Computed values

According to HSE06, an aluminum substitutional on hafnium complexed with an aluminum substitutional on hafnium in polar orthorhombic HfO$_2$ in Pca2$_1$, orthorhombic (charge -1, spin 1/2, about C1 symmetry, nucleus: Hf with 7 O at 2.03 to 2.30 Å, 2.2 Å from the atom with the most spin) (remark: this charge is never the stable one; the electron may be partly the host's own; the isotropic part lacks core polarization) has an isotropic ¹⁷⁷Hf hyperfine coupling a of -11.5 MHz and an axial ¹⁷⁷Hf hyperfine coupling b (A∥ = a + 2b) of -0.38 MHz.